DFT results

LaFCl2 (R3m), at 2 GPa; HSE06+D3; direction-averaged hole mass mh (harmonic mean) 0.945 m_0